First-principles data

DFT-r2SCAN run on alpha-Al2O3, complex of Cl substituting for O and Y substituting for Al (remark: the host may rearrange around Cl_O–Y_Al(-1); the host may rearrange around Cl_O(-1)) finished: binding energy (positive if they attract) (Cl_O(-1) + Y_Al(0) → Cl_O–Y_Al(-1)) = 0.31 eV
DFT-r2SCAN run on monoclinic HfO2 in P21/c, No. 14, complex of N substituting for O and Si substituting for Hf (remark: some electrons of N_O–Si_Hf(-3) may be the host's own; some electrons of Si_Hf(-2) may be the host's own) finished: binding energy (positive if they attract) (N_O(-1) + Si_Hf(-2) → N_O–Si_Hf(-3)) = -0.64 eV